Computed values

Au5Sn (space group R32), +1.5% biaxial strain in the (0001) plane
functional: r²SCAN+rVV10
remark: doubtful: the k-mesh, or the interpolation on it, may be too coarse
density of states within about 0.2 eV of the Fermi energy: 0.294 states/eV per atom

orthorhombic Rh2Co3 (space group Fmmm), under 5 GPa
functional: GGA-PBEsol
density of states within about 0.2 eV of the Fermi energy: 1.616 states/eV per atom
degree of spin polarisation around EF: -48.72 %
maximum atom-resolved spin moment: 1.765 μB

cubic Re3Ir (space group Pm-3m), -2% equibiaxial strain in (001)
functional: SCAN
density of states within about 0.2 eV of the Fermi energy: 0.635 states/eV per atom
average electron speed at the Fermi level: 6.286 10⁵ m/s
E(ε) − E(0): 23.50 meV atom⁻¹
direction-averaged in-plane stress σip (positive for tension): -13.93 GPa

orthorhombic MoCr3 (space group Cmcm)
functional: DFT-LDA
density of states within about 0.2 eV of the Fermi energy: 0.768 states/eV per atom